* Sc$_7$Ir$_2$Te$_2$ (Imm2, orthorhombic): PBEsol magnetic moment per atom 0.00 μ_B/atom
* Al2CS (I-42d): r2SCAN ion-clamped dielectric constant (r²SCAN) 6.01
* Be2GeSiP4 (I-4): the Bethe-Salpeter equation for an X-ray absorption spectrum (on r²SCAN's bands) (remark: at one of Be's 2 sites) Be K-edge XANES first-peak cross section (BSE) 4.90 Mb
* BiGaO3 (Pcca), wavelength: 589: HSE06 index of refraction at λ = 589 nm (HSE06) 2.14, birefringence at 589 nm from the HSE06 band structure 0.090
* AlGeO$_3$ (P$\bar{3}$1m, trigonal), gap: HSE06, wavelength: 171, thickness: 500: r2SCAN calculated Kane energy E$_P$ of the lowest direct interband transition 3.69 eV
* BiCuTe$_2$ (P3m1, trigonal): HSE06 (remark: without spin-orbit coupling) calculated band gap 1.04 eV
* SbAs3Te6 (P21/m): r²SCAN+D4 bulk modulus B$_0$ 23 GPa
* Th$_5$SbTe$_4$ (I4/m, tetragonal): r²SCAN+rVV10 magnetic moment per atom 0.00 μ_B/atom
* SrW$_2$O$_6$ (C2/m, monoclinic): r²SCANh low-frequency dielectric constant 12.7
* ZrZnGa2 (P4/mmm): r2SCAN product λ⟨ω²⟩ of EPC constant and mean square phonon frequency in r2SCAN, with any SOC correction 97 meV², ω$_{ln}$ 18.3 meV
* Li$_2$SrGeS$_4$ (I$\bar{4}$2m, tetragonal): r2SCAN elastic shear modulus 26 GPa, Young's modulus (Y) 64 GPa
* Cu$_2$BeSnTe$_4$ (I$\bar{4}$, tetragonal): r²SCANh magnetic moment per atom 0.00 μ_B/atom
* AgMg$_2$InSe$_4$ (Pmn2$_1$, orthorhombic): r2SCAN average volume per atom 27.2 Å³ per atom
* Zn$_5$Te$_4$S (I$\bar{4}$, tetragonal): r²SCAN+rVV10 calculated band gap 1.88 eV
* LiY$_2$AlO (P4/mmm, tetragonal): r2SCAN bulk modulus B$_0$ 79 GPa
* Ti$_3$MoNi (Cmcm, orthorhombic): r2SCAN elastic shear modulus 72 GPa, Young's modulus (Y) 187 GPa
* LaBiO3 (R3c): a fit to the RPA's screening (on r²SCAN's bands) range-separation parameter 1.32 Å⁻¹
* Ca$_3$In$_4$O$_9$ (Cmm2, orthorhombic): HSE06 ΔH$_f$ -1.98 eV/atom
* KSc$_3$Se$_4$ (P6$_3$/mmc, hexagonal): r2SCAN elastic shear modulus 33 GPa, Young's modulus (Y) 84 GPa
* MnPd$_5$S (P4/mmm, tetragonal): HSE06 calculated band gap 0.00 eV
* half-Heusler MgPdSb (F-43m), gap: HSE06, wavelength: 365, period: 100, width: 30, height: 200: Meep, on r²SCAN wire-grid polarizer extinction ratio at 365 nm 51.3 dB, WGP transmission T (λ = 365 nm) 55 %
* Nd$_2$Ni$_2$Cl (P6$_3$/mmc, hexagonal): r2SCAN ΔH$_f$ -0.96 eV/atom
* Cu2ZnGeTeS3 (P1): HSE06 calculated band gap 1.64 eV
* Cs$_2$P$_2$S$_6$ (Immm, orthorhombic): r²SCAN with independent particles and HSE06's gap, at 589 nm optical birefringence at λ = 589 nm (provided ħω is below the direct bandgap) 0.230, refractive index at 589 nm (for photon energies below the direct gap) 2.12